{"compound": "an O vacancy with 2 N in place of 2 O beside it near the interface of amorphous SiO2 on β-Ga2O3(-201)", "system": "1.0 Å into the β-Ga2O3 from interface 1", "method": "HISS", "remark": "one site in one model; the defect moves or rebonds away from this site; includes a wider rearrangement of the stack; the same calculation in HSE06 missed its lab check", "charge transition level (CTL) +1/0 with the β-Ga₂O₃ VBM set to zero [eV]": 3.10}